Cs2TeO3 (P321, trigonal)
functional: HSE
volume: 27.2 Å³ per atom